{"compound": "an isolated pair of neutral F and Zr atoms", "system": "lowest electronic state found", "method": "scalar-relativistic r2SCAN", "energy difference ΔE between the second-lowest and lowest electronic configurations found at a separation of 1.2 Å [eV]": 0.09, "energy difference ΔE between the second-lowest and lowest electronic configurations found at a separation of 1.3 Å [eV]": 0.02, "energy difference ΔE between the second-lowest and lowest electronic configurations found at a separation of 1.4 Å [eV]": 0.04, "energy difference ΔE between the second-lowest and lowest electronic configurations found at a separation of 1.6 Å [eV]": 0.07}
{"compound": "TaC", "space_group": "Fm-3m", "system": "randomly placed Al atoms on Ta sites, 5.8 per 100 lattice sites, or 12% of the Ta sites", "method": "PBEsol", "calculated density [g/cm³]": 13.4, "relative volume difference from the pristine crystal with the same number of sites (uncertain by 0.5 percentage points or more) [%]": -1.3}